Calculations on the etch step (*O)3SiF + HF(g) + HF(g) → (*O)2SiF2 + *OH + HF(g) (HF breaking the Si-O back bond, with a second HF as the proton's relay) on α-quartz SiO2(10-10) with 7.6 vicinal silanols per nm² (1.31 nm² cell) with transition-state theory on HSE06-D3(BJ)//r2SCAN+rVV10 with a CCSD(T) cluster correction (remark: r2SCAN+rVV10 missed its lab check on barriers; a lower path may exist; the reference surface relaxed to a lower form) yield a log10 of the rate constant of crossing the barrier in s⁻¹ (from the adsorbed state, 25 °C) of -30.5, a log10 of the rate constant of crossing the barrier in s⁻¹ (from the adsorbed state, 250 °C) of -12.4 and a log10 of the rate constant of crossing the barrier in s⁻¹ (from the adsorbed state, 600 °C) of -2.8.

Calculations on the etch step (*Ge)2(*GeH)Ge(SH) + HF(g) + HF(g) → (*Ge)2(*GeH)GeF + HF(g) + H2S(g) (HF replacing SH, with a second HF as the proton's relay) on Ge(100)-(2×1), with one SH and one H on each dimer, and every SH on the same side of the row (at a site where one Ge atom starts bonded to S at 2.26, Ge at 2.45, Ge at 2.46, Ge at 2.50 Å, 1.28 nm² cell) with transition-state theory on RPBE//r2SCAN+rVV10 (remark: r2SCAN+rVV10 missed its lab check on barriers) yield a log10 of the rate constant of crossing the barrier in s⁻¹ (from the adsorbed state, 25 °C) of 0.2.

Calculations on the reaction N-H* + HfCl4 → N-HfCl3* + HCl (first ligand exchange) on β-Si3N4(0001) with 6.0 NH2 and 6.0 NH per nm² (1.50 nm² cell) with transition-state theory on rev-vdW-DF2//r2SCAN+rVV10 (remark: r2SCAN+rVV10 missed its lab check on barriers; a higher saddle may lie on the way; a lower path may exist; the products lie above the transition state) yield a log10 of the rate constant of crossing the barrier in s⁻¹ (from the adsorbed state, 100 °C) of 1.9, a log10 of the rate constant of crossing the barrier in s⁻¹ (from the adsorbed state, 200 °C) of 4.2 and a log10 of the rate constant of crossing the barrier in s⁻¹ (from the adsorbed state, 300 °C) of 5.8.